Calculated properties

With GGA-PBEsol, we obtain for Ni3FeV2 (P4/mmm, No. 123) a mean density of states in a window of roughly ±0.2 eV centred on EF of 0.875 states/eV per atom, a spin polarisation of the electronic states near the Fermi level of -0.11 %, a maximum local spin moment of 2.429 μB, a magnetocrystalline anisotropy K per atom (K > 0 for an easy axis) of 0.024 meV/atom, a K_MCA (> 0 for an easy axis) of 0.339 MJ/m³ and an orbital magnetic moment of the most magnetic element of 0.052 μB.